Simulation summary

crystal	symmetry	system	theory	result
MnFeCo3Pt3	R-3m	-	r2SCAN	average DOS within approximately ±0.2 eV of the Fermi level 0.705 states/eV per atom; spin polarization around the Fermi energy -51.72 %; maximum atom-resolved spin moment 3.626 Bohr magnetons
ordered W0.25Mo0.75	C2/m	biaxially strained by -0.5% in the (010) plane	r2SCAN	maximum distance from Mo to its first-shell neighbors 2.739 angstrom; relative change in the (010) interplanar spacing 0.442 %